Computed values

The reaction H(g) + H* → H2(g) (abstraction by a radical) at a surface Si atom on fully strained Si0.75Ge0.25(001)-(2×1) on the Si lattice, H-covered, in-plane strain −1.0% (2.36 nm² slab cell) was studied in rev-vdW-DF2//r2SCAN+rVV10 (remark: not checked against measurements; one random arrangement of the alloy), where its reaction energy ΔE, separated reactants → separated products equals -1.28 eV, its ΔE_rxn from the separated reactants to the adsorbed products, prior to desorption equals -1.32 eV and its energy needed to release the adsorbed product into the gas phase equals 0.04 eV. Within rev-vdW-DF2, Mo(NH)Br3* → Mo(HBr)NBr2* on the Mo/N-terminated β-Mo2N(001) surface (remark: this method puts whole depositions too far uphill; the program warned about an electronic state; a bond is so stretched that an adsorbate may be little more than its pieces) is found to have an energy change of the surface reaction, each species adsorbed on its own of 2.06 eV. Within RPBE//rev-vdW-DF2, the reaction CHCCH* → CHC* + CH* on Si-terminated hexagonal MoSi2(10-11) (remark: not checked against measurements) is found to have an energy change of the surface reaction, each species adsorbed on its own of 0.48 eV. the reaction cyclo[CH(SiH3)CHCHCHCH]* → cyclo[CH(SiH2)CHCHCHCH]* + H* on Si-terminated C49-TiSi2(021) (axes a < c < b) was studied in r2SCAN+rVV10//rev-vdW-DF2 (remark: not checked against measurements), where its energy change of the surface reaction, each species adsorbed on its own equals -0.09 eV. The reaction [C4H9S]* + MoCl5 → Cl* + [C4H9S]MoCl4 at a full inhibitor layer of butanethiol (bound by BuSH + OH* → C4H9S* + H2O; 3.0 per nm²) on hydroxylated m-ZrO2(-111), bridging OH coverage 4.5 nm⁻² (lateral cell area: 1.33 nm²) was studied in optB88-vdW//r2SCAN+rVV10 (remark: not checked against measurements; in the adsorbed product the ligand only bridges to the surface), where its ΔE_rxn (separated reactants → adsorbed products) equals -2.21 eV. dissociation of adsorbed Al(CH3)ClF into Al(CH3)F* and Cl* on Al-terminated Al3Ta(110) was studied in RPBE//rev-vdW-DF2 (remark: this method puts whole depositions too far uphill), where its energy change of the surface reaction, each species adsorbed on its own equals 0.42 eV. Within rev-vdW-DF2//r2SCAN+rVV10, the reaction OH* + aniline → NHPh* + H2O on amorphous SiO2 film surface with an areal OH density of 4.1/nm² (lateral cell area: 1.45 nm²) (remark: not checked against measurements; one patch of a glass that a learned potential made; the gaseous product is hardly bound there; the slab has a lower form) is found to have a ΔE_rxn (separated reactants → adsorbed products) of 0.60 eV. the reaction Al(CH3CH(CH2)CH3)2(N(CH3)2)* → Al(CH3CH(CH2)CH3)(N(CH3)2)* + CH3CH(CH2)CH3* on Al/Sc-terminated Al3Sc(111) was studied in r2SCAN+rVV10//rev-vdW-DF2 (remark: this method puts whole depositions too far uphill), where its energy change of the surface reaction, each species adsorbed on its own equals -0.19 eV. Within rev-vdW-DF2, CHNH2* → NH2* + CH* on Rh(111) (remark: not checked against measurements) is found to have an energy change of the surface reaction, each species adsorbed on its own of -0.42 eV. Within optB88-vdW//rev-vdW-DF2, the reaction COOH* → CO2* + H* on Al-terminated RuAl(100) (remark: not checked against measurements) is found to have an energy change of the surface reaction, each species adsorbed on its own of -0.73 eV. The etch step (*Ge)2(*GeH)SiH + H(g) → (*Ge)(*GeH)SiH2 + *Ge• (H• breaking the Si-Ge back bond, from the Si side) on Si0.5Ge0.5(100)-(2×1), with one H on each dimer atom (at a site with one Si that starts bonded to H at 1.49, Ge at 2.38, Ge at 2.39 and Ge at 2.45 Å, whose 2.39 Å bond breaks, 1.22 nm² cell) was studied in HSE06-D3(BJ)//r2SCAN+rVV10 (remark: not checked against measurements; one random arrangement of the alloy), where its product energy minus the sum of the isolated reactant energies equals -1.12 eV. The reaction SiMe3(NEt2) → SiMe3* + NEt2* (SiMe3(NEt2) = (diethylamino)trimethylsilane) on bare ruthenium(0001) (lateral cell area: 1.01 nm²) was studied in r2SCAN+rVV10 (remark: not checked against measurements), where its ΔE_rxn (separated reactants → adsorbed products) equals -2.29 eV. The reaction O-H* + MoO2(acac)2 → O-MoO(OH)(acac)2* (MoO2(acac)2 = bis(acetylacetonato)dioxomolybdenum) on amorphous WO3 with 4.1 OH/nm² (model of the native oxide on W) (lateral cell area: 1.46 nm²) was studied in optB88-vdW//r2SCAN+rVV10 (remark: not checked against measurements; one patch of a glass that a learned potential made), where its ΔE_rxn (separated reactants → adsorbed products) equals -0.94 eV. Within rev-vdW-DF2//r2SCAN+rVV10, the reaction O-H* + MoO2Cl2 → O-MoO2Cl* + HCl at a full inhibitor layer of (dimethylamino)trimethylsilane (bound by SiMe3(NMe2) + H* → SiC3H9* + C2H7N; 2.0 per nm²) on β-Si3N4(0001) with 6.0 OH and 6.0 NH per nm² (1.50 nm² cell) (remark: not checked against measurements; the slab has a lower form) is found to have an overall reaction energy, separated reactants to separated products of 0.62 eV. Within HSE06-D3(BJ)//r2SCAN+rVV10, the reaction MoO2Br2 → MoO2Br* + Br* on amorphous HfO2 with 6.7 OH per nm² (1.19 nm² cell) (remark: not checked against measurements; one patch of a glass that a learned potential made; other bonds change too) is found to have a ΔE_rxn (separated reactants → adsorbed products) of -2.03 eV. The etch step (*Si)SiF3 + *Ge-F → *Si + *Ge + SiF4(g) (SiF4 leaving, with a neighbour's F; once the site has reacted with 2 F2; Ge in place of one of the site's Si neighbours) on Si(100)-(2×1), with one F on each dimer atom (1.18 nm² cell) was studied in HSE06-D3(BJ)//r2SCAN+rVV10 with a ωB97M-V cluster correction (remark: r2SCAN+rVV10 missed its lab check on desorption), where its energy change of reaction through to fully separated products equals 0.23 eV and its energy of the desorbed gaseous product relative to its adsorbed state equals 0.37 eV. The reaction In(CH3)3(g) → In(CH3)2* + CH3* (dissociative adsorption; In(CH3)2 goes to the As atom and CH3 to the Ga atom) at the two atoms of one dimer (bare Ga and bare As) on α phase of the clean GaAs(001)-c(4×4) surface (middle dimer in its block, cell area 1.28 nm²) was studied in RPBE//r2SCAN+rVV10 (remark: not checked against measurements), where its reaction energy with the separated reactants as the zero of energy, to the product equals -0.67 eV. NO* dissociation to N* and O* on the Al-terminated Al3Ti(110) surface was studied in r2SCAN+rVV10//rev-vdW-DF2 (remark: not checked against measurements), where its energy change of the surface reaction, each species adsorbed on its own equals -3.72 eV. Ir(CH2CHCH2)(CO)* → Ir(CO)* + CH2CHCH2* on Ir(211) was studied in RPBE//rev-vdW-DF2 (remark: this method puts whole depositions too far uphill), where its energy change of the surface reaction, each species adsorbed on its own equals -0.51 eV. Within r2SCAN+rVV10//rev-vdW-DF2, the reaction Al(iPr-amd)I2* → AlI2* + iPr-amd* on Al-terminated θ-CuAl2(001) (iPr-amd: N,N'-diisopropylacetamidinate) (remark: this method puts whole depositions too far uphill) is found to have an energy change of the surface reaction, each species adsorbed on its own of -0.18 eV. the surface reaction CH3C(C)CH2(ads) + O(ads) → CH3C(C)CH(ads) + OH(ads) on W(110) was studied in r2SCAN+rVV10//rev-vdW-DF2 (remark: not checked against measurements), where its energy change of the surface reaction, each species adsorbed on its own equals 0.64 eV. cyclo[CH(CH2CH3)CH2CH2CH2CH2]* → cyclo[C(CH2CH3)CH2CH2CH2CH2]* + H* on Si-terminated IrSi(011) (b < a < c) was studied in RPBE//rev-vdW-DF2 (remark: not checked against measurements), where its energy change of the surface reaction, each species adsorbed on its own equals 0.04 eV. The reaction MoO2Cl2 → MoO2Cl* + Cl* at a full inhibitor layer of butylphosphonic acid (bound by BuPO3H2 → PC4H10O3* + ½ H2; 5.4 per nm²) on bare copper(111) (lateral cell area: 1.48 nm²) was studied in r2SCAN+rVV10 (remark: not checked against measurements; includes a rearrangement of the surface; the inhibitors move aside, over an unknown barrier), where its ΔE_rxn (separated reactants → adsorbed products) equals 0.21 eV. Within PBE0-D3(BJ) on r2SCAN+rVV10 geometries, the reaction Si-F + HBr → Si-Br + HF of one molecule with one Si-F bond in fluorosilicate glass (SiOF) with 7% F (modelled as Si36F8O68) (at one 1.58 Å bond picked for a low transition state, with the attacked Si bonded to 1 F and 3 O, and the leaving F to 1 Si) (remark: the same calculation in r2SCAN+rVV10 missed its lab check on reaction energies; the glass is a bond-switching model) is found to have an energy change on reaction (starting from the free gas and the empty glass, by-product lost to the gas phase, negative if energetically favoured) of 0.37 eV.